* V10Mg9O24 (P-1, No. 2): r²SCAN+U shifted to the HSE06 gap refractive index at 589 nm for light polarized at 45° to a 2.01, refractive index at 44° from [001] at a wavelength of 589 nm 2.04, refractive index at 589 nm for light polarized at 40° to b 2.12
* ZrHf2Mg (P4/mmm, No. 123): r2SCAN meta-GGA density of states at the Fermi energy including spin-orbit interaction 0.94 per eV per atom, cohesive energy including spin-orbit coupling 4.76 eV atom⁻¹
* PdNiSc (C2/m, No. 12): r2SCAN meta-GGA second-order elastic constant C46 -5.3 GPa
* Ir3VY2 (R-3m, No. 166): r2SCAN meta-GGA shear modulus G 75.2 GPa, E 199 GPa, Poisson coefficient 0.32, mass density 12.6 g/cm³, bulk modulus B 186 GPa, universal anisotropy 0.84